C6H4Br2O in P2_1/c, monoclinic / r2SCAN with spin–orbit coupling / valence-band spin-splitting energy: 0.00 meV / valence-band spin-splitting coefficient α: 0.00 eV Å / conduction band spin-splitting energy: 0.00 meV / SOC-induced spin-splitting parameter α (conduction band): 0.00 eV Å
CuLa2FrS4 in Cmcm, orthorhombic / r2SCAN with spin–orbit coupling / valence-band spin-splitting energy: 0.00 meV / valence-band spin-splitting coefficient α: 0.00 eV Å / conduction band spin-splitting energy: 0.00 meV / SOC-induced spin-splitting parameter α (conduction band): 0.00 eV Å
tetragonal AGS / r2SCAN with spin–orbit coupling / valence-band spin-splitting energy: 2 meV / valence-band spin-splitting coefficient α: 0.07 eV Å / conduction band spin-splitting energy: 0.00 meV
BiNpO6H2 in P-1, triclinic / r2SCAN with spin–orbit coupling / valence-band spin-splitting energy: 0.00 meV / valence-band spin-splitting coefficient α: 0.00 eV Å / conduction band spin-splitting energy: 0.00 meV / SOC-induced spin-splitting parameter α (conduction band): 0.00 eV Å
KTlSc2S4 in P-6m2 / r2SCAN with spin–orbit coupling / valence-band spin-splitting energy: 0.00 meV / conduction band spin-splitting energy: 630 meV
PaMg2Cs3S6 in C2/m, monoclinic / r2SCAN with spin–orbit coupling / valence-band spin-splitting energy: 0.00 meV / valence-band spin-splitting coefficient α: 0.00 eV Å / conduction band spin-splitting energy: 0.00 meV / SOC-induced spin-splitting parameter α (conduction band): 0.00 eV Å
Ga3Ba3N5 in C2/c, monoclinic / r2SCAN with spin–orbit coupling / valence-band spin-splitting energy: 0.00 meV / valence-band spin-splitting coefficient α: 0.00 eV Å / conduction band spin-splitting energy: 0.00 meV / SOC-induced spin-splitting parameter α (conduction band): 0.00 eV Å
TlCeCuS3 in Cmcm / r2SCAN with spin–orbit coupling / valence-band spin-splitting energy: 0.00 meV / valence-band spin-splitting coefficient α: 0.00 eV Å / conduction band spin-splitting energy: 0.00 meV / SOC-induced spin-splitting parameter α (conduction band): 0.00 eV Å